Simulation summary

According to HSE06, Ca2ZrSiO6 (P4/mmm) (periodic 2/2 multilayer) has a formation enthalpy of -2.98 eV/atom.
At the PBEsol level, VMnCr (Cmme) (2 + 2 superlattice) shows a formation enthalpy of -0.13 eV/atom.
At the PET-OMat-S (machine-learned potential) level, wurtzite-derived Mg2PN3 shows a formation enthalpy of -1.00 eV/atom.
According to r²SCAN, HfRu2Cu (P4/mmm) has a formation enthalpy of -0.24 eV/atom.
At the PET-OMAD-S (machine-learned potential) level, BaCaCuZn4Ge3 (Pmm2) (periodic 1/1 multilayer) shows a formation enthalpy of -0.33 eV/atom.
At the r²SCAN level, ScCu2 (Imma) shows a formation enthalpy of -0.24 eV/atom.
At the PBEsol level, TaMoIr4Co2 (Pm) (periodic 1/1 multilayer) shows a formation enthalpy of -0.40 eV/atom.
At the HSE06 level, Mg4Ru2CuAg (P4/mmm) (3 + 3 superlattice) shows a formation enthalpy of -0.07 eV/atom.
At the OFR2 level, LaNiSnSi (Cmcm) (remark: doubtful: it includes the strain energy of another functional's geometry) shows a formation enthalpy of -0.78 eV/atom.
According to HSE06, Ta2Cr3Co (R-3m) (remark: doubtful) has a formation enthalpy of 0.38 eV/atom.
At the SevenNet-0 (machine-learned potential) level, BaNi2Ga (R-3m) shows a formation enthalpy of -0.33 eV/atom.
At the r²SCAN level, CuAl2Ru2 (P2/c) (periodic 2/2 multilayer) shows a formation enthalpy of -0.26 eV/atom.
According to HSE06, HfTiFe3As2 (R3m) (1 + 1 superlattice) has a formation enthalpy of -0.14 eV/atom.
According to PET-OMat-S (machine-learned potential), LaNi2Pb (Pmma) has a formation enthalpy of -0.37 eV/atom.
At the HSE06 level, RuN2 (Pnnm) shows a formation enthalpy of 0.35 eV/atom.
According to r²SCAN, HfTiInAl (P4mm) has a formation enthalpy of -0.34 eV/atom.
At the r²SCAN level, Ti6InSn (Pmm2) (periodic 1/1 multilayer) shows a formation enthalpy of -0.26 eV/atom.
According to MACE-MPA-0 (machine-learned potential), LaCl2I (P2_1/m) has a formation enthalpy of -2.28 eV/atom.
At the LDA level, Cu4Ge2Se3S3 (Pmm2) (periodic 1/1 multilayer) (remark: doubtful: it includes the strain energy of another functional's geometry) shows a formation enthalpy of -0.32 eV/atom.
Experiment gives RbCN (Fm-3m) a formation enthalpy of -117 kJ/mol (298.15 K). According to SevenNet-l3i5 (machine-learned potential), RbCN (R3m) has a formation enthalpy of -0.30 eV/atom.
According to PBEsol, TiPtCuAu (I-4m2) has a formation enthalpy of -0.47 eV/atom.
According to vdW-DF3-opt2, SrY2Se4 (P2/m) (remark: doubtful: it includes the strain energy of another functional's geometry) has a formation enthalpy of -1.99 eV/atom.
At the r2SCAN-L level, TlRbLi2TeSe (P4mm) (1 + 1 superlattice) (remark: doubtful: it includes the strain energy of another functional's geometry) shows a formation enthalpy of -1.05 eV/atom.
According to PET-OMAD-S (machine-learned potential), NbAsP (Cm) has a formation enthalpy of -0.67 eV/atom.
At the PBEsol level, Zr2CoNiGe2 (Pmc2_1) (periodic 1/1 multilayer) shows a formation enthalpy of -0.82 eV/atom.
At the PBEsol level, Mo3MnInSnC2 (P3m1) (periodic 2/2 multilayer) shows a formation enthalpy of -0.07 eV/atom.
At the vdW-DF-C09 level, SiGeSe2S2 (P2_1) (periodic 2/2 multilayer) (remark: doubtful: it includes the strain energy of another functional's geometry) shows a formation enthalpy of -0.46 eV/atom.
At the r²SCAN level, Pd4Ag2ZnHg (P4/mmm) (periodic 1/1 multilayer) shows a formation enthalpy of -0.24 eV/atom.
At the HSE06 level, VNiSi (P63/mmc) (remark: doubtful: it includes the strain energy of another functional's geometry) shows a formation enthalpy of -0.53 eV/atom.
According to SevenNet-0 (machine-learned potential), Er2SbSe (R-3m) has a formation enthalpy of -1.46 eV/atom.
At the PBEsol level, Ta4WRu3 (P4/mmm) shows a formation enthalpy of -0.27 eV/atom.
At the LDA level, Ti4ZnRh (P4/nmm) (periodic 2/2 multilayer) (remark: doubtful: it includes the strain energy of another functional's geometry) shows a formation enthalpy of -0.39 eV/atom.